Simulation summary

Calculations on neutral Sn on the Cu site (site 1 of 4) in trigonal PdAu2Cu4Sn5 intermetallic in P3m1, trigonal (36-atom supercell, elemental reference states) with r2SCAN+SOC (remark: doubtful: it includes the strain energy of another functional's geometry) yield an E_form of 1.11 eV.
Calculations on a neutral N monovacancy (site 2 of 3) in trigonal titanium chromium nitride Ti2CrN3 in P-3m1, trigonal (48-atom supercell, elemental reference states) with DFT-PBEsol yield an E_form of 1.80 eV.
Calculations on a neutral N monovacancy (site 1 of 3) in triclinic barium iron nitride BaFeN3 in P-1, triclinic (30-atom supercell, elemental reference states) with DFT-PBEsol yield an E_form of 1.58 eV.
Calculations on a neutral Co vacancy (site 3 of 3) in Co6AlGe in P4/mmm (32-atom cell, from the pure elements) with vdW-DF-C09 (remark: doubtful: it includes the strain energy of another functional's geometry) yield an E_form of 0.53 eV.
With DFT-HSE06, we obtain for a neutral Al interstitial in Sr4Mg3Al in P4/mmm (32-atom cell, from the pure elements) (remark: doubtful: it includes the strain energy of another functional's geometry) an E_form of 1.02 eV.
Calculations on a neutral Ti monovacancy (site 3 of 3) in monoclinic tantalum titanium oxide TaTi5O12 in C2/m, monoclinic (36-atom supercell, elemental reference states) with DFT-HSE06 (remark: doubtful: it includes the strain energy of another functional's geometry) yield an E_form of 10.65 eV.
With DFT-PBEsol, we obtain for neutral N on the In site (site 1 of 6) in trigonal In6NP5 in P3m1, trigonal (36-atom supercell, elemental reference states) an E_form of 3.70 eV.
Calculations on a neutral Ir monovacancy in rhombohedral Sc4IrNiCu2 intermetallic in R-3m, rhombohedral (32-atom supercell, elemental reference states) with DFT-PBEsol yield an E_form of 2.77 eV.